Calculated properties

## AlPd6Fe (P4/mmm)
DFT (PBEsol) results
density of states N(E) averaged over approximately E_F ± 0.4 eV: 0.808 states/eV per atom
degree of spin polarisation around E_F: -12.21 %
maximum local spin moment: 3.269 μ_B

## SnGa4Pt3Sr2 (P-4m2), neutral V_Pt (5-fold site), 30 atoms per supercell
hybrid DFT (HSE06) results
density of states N(E) averaged over approximately E_F ± 0.4 eV: 0.379 states/eV per atom

## SbVO4 (I41md), neutral v_Sb, 24 atoms per supercell
DFT (PBEsol) results
remark: doubtful: the moment doesn't fit the electron count, so bands are partly filled on this k-mesh
density of states N(E) averaged over approximately E_F ± 0.4 eV: 0.230 states/eV per atom
degree of spin polarisation around E_F: 68.75 %
total magnetic moment per cell: 2.737 μ_B
maximum local spin moment: 1.100 μ_B

## ordered W1.5Mo1.5Al (R32)
rSCAN results
density of states N(E) averaged over approximately E_F ± 0.4 eV: 0.387 states/eV per atom

## VZr3HfN5 (I4mm), neutral v_Zr (site 2 of 3), 50 atoms per supercell
r2SCAN+rVV10 results
remark: not the ground state
density of states N(E) averaged over approximately E_F ± 0.4 eV: 0.331 states/eV per atom
degree of spin polarisation around E_F: 28.77 %
total magnetic moment per cell: 11.34 μ_B
maximum local spin moment: 1.979 μ_B

## PdLa2Si3 (P6/mmm)
optB88-vdW results
density of states N(E) averaged over approximately E_F ± 0.4 eV: 0.438 states/eV per atom

## In2Pt (Fm-3m)
DFT (LDA) results
density of states N(E) averaged over approximately E_F ± 0.4 eV: 0.395 states/eV per atom

## Ca2Pd3Bi (R-3m), Sr substituting for Ca, 12.5% Sr
DFT (r2SCAN) results
density of states N(E) averaged over approximately E_F ± 0.4 eV: 0.440 states/eV per atom

## Mn5Si3-type Y5Si3
DFT (PBEsol) results
density of states N(E) averaged over approximately E_F ± 0.4 eV: 0.682 states/eV per atom

## RhIrMnTa (I-4m2), neutral Ir_Ta, 32 atoms per supercell
DFT (r2SCAN) results
density of states N(E) averaged over approximately E_F ± 0.4 eV: 0.631 states/eV per atom
degree of spin polarisation around E_F: -14.01 %
total magnetic moment per cell: 0.763 μ_B
maximum local spin moment: 3.661 μ_B

## CrTi4CN4 (R3m), Pb_Ti (site 2 of 4), 1-in-16 replacement
r2SCAN+rVV10 results
density of states N(E) averaged over approximately E_F ± 0.4 eV: 0.347 states/eV per atom
degree of spin polarisation around E_F: -4.57 %
total magnetic moment per cell: 9.998 μ_B
maximum local spin moment: 2.438 μ_B

## L12 TiPd3 (Pm-3m), Pt substituting for Pd, 8.33% Pt
SOGGA results
density of states N(E) averaged over approximately E_F ± 0.4 eV: 0.862 states/eV per atom

## BiSc4Te2Se (I4/mmm)
DFT (r2SCAN) results
density of states N(E) averaged over approximately E_F ± 0.4 eV: 0.622 states/eV per atom
ΔH_mix relative to Sc4BiTe3 (I4/mmm) and Sc4BiSe3 (I4/mmm): 15.61 meV/atom

## Sc4InGeC2 (P-6m2)
DFT (r2SCAN) results
density of states N(E) averaged over approximately E_F ± 0.4 eV: 0.350 states/eV per atom

## Ni2ZrSc (Fm-3m), neutral V_Sc, 32 atoms per supercell
DFT (PBEsol) results
density of states N(E) averaged over approximately E_F ± 0.4 eV: 0.827 states/eV per atom

## Ti5NbSi6 (Immm), neutral N_i, 24 atoms per supercell
hybrid DFT (HSE06) results
density of states N(E) averaged over approximately E_F ± 0.4 eV: 0.373 states/eV per atom